Calculated properties

SiF4 on the Si-terminated RhSi(011) surface (MnP type, axes b < a < c) with a precoverage of 15.2 Si per nm² (slab area 1.58 × 10⁻¹⁴ cm² per cell) was studied in rev-vdW-DF2, where its net charge of the adsorbed species by Bader analysis equals -0.05 e, its Δφ on adsorption equals -0.03 eV and its maximum harmonic vibrational wavenumber of the adsorbate equals 985 cm-1.